1. rhombohedral CsSc2Te4Y [R3m, rhombohedral]: DFT (r2SCAN) volume per atom 32.3 A^3/atom
2. triclinic Al4Ca3Li4N8Sr [P1, triclinic]: DFT (r2SCAN) high-frequency dielectric constant ε_∞ (r2SCAN) 4.86
3. orthorhombic B12C2Mg [Imma, orthorhombic]: r²SCAN+rVV10 magnetization M 0.00 μB per atom
4. cubic zinc orthovanadate [P4332, cubic]: DFT (r2SCAN) shear modulus of elasticity 47 GPa, elastic modulus (E) 126 GPa
5. double perovskite Ba2YBiO6 [Fm-3m]: hybrid DFT (HSE06) calculated E_g^dir 4.05 eV, calculated band gap with SOC 4.09 eV, theoretical density 7.04 g/cm^3, energy relative to competing phases 7 meV per atom
6. monoclinic barium orthotitanate: r²SCAN+rVV10 shear modulus of elasticity 33 GPa, elastic modulus (E) 86 GPa
7. triclinic CdCu2S4Si [P-1, triclinic]: hybrid DFT (HSE06) calculated band gap E_g 2.39 eV; vs measured: CdCu2S4Si (orthorhombic, Pmn21): band gap 2.45 eV
8. tetragonal K2O8P2V [P4bm, tetragonal]: r²SCAN+U calculated band gap E_g 2.61 eV
9. Sc4Hf2C4IBr [Pmma]: DFT (r2SCAN) volume per atom 15.9 A^3/atom
10. triclinic Cd6Cs4S9 [P1, triclinic]: DFT (r2SCAN) theoretical density 4.36 g/cm^3, cohesive energy 2.86 eV per atom
11. orthorhombic CuMo3S8V [Pnma, orthorhombic]: DFT (r2SCAN) energy relative to competing phases 38 meV per atom
12. tetragonal CuNiTe [P4/nmm, tetragonal]: DFT (r2SCAN) shear modulus of elasticity 37 GPa, elastic modulus (E) 99 GPa
13. α-sodium disulfide(11-20) surface [P-62m, hexagonal]: r²SCAN+rVV10 (remark: may be polar) specific surface energy 0.54 J m⁻²
14. triclinic GeO32Zr15 [P1, triclinic]: DFT (r2SCAN) magnetization M 0.00 μB per atom
15. tetragonal Ir2TeZn [P4/nmm, tetragonal]: DFT (r2SCAN) volume per atom 19.7 A^3/atom
16. monoclinic Ag2HgS2Se2Si(001) surface [C2, monoclinic]: DFT (r2SCAN) specific surface energy 0.29 J m⁻²